Computed values

With r²SCAN+rVV10, we obtain for monoclinic HfO$_2$ (P21/c) alloyed with Ti at 6.25% of the metal sites (epitaxially strained to the (001) plane of the polar phase at -2% biaxial strain, in its own lowest-energy orientation, single Hf$_{30}$Ti$_2$O$_{64}$ SQS) a mean Bader net atomic charge on titanium of 2.35 e, a mean Bader net atomic charge on hafnium of 2.71 e and a mean Bader net atomic charge on oxygen of -1.35 e.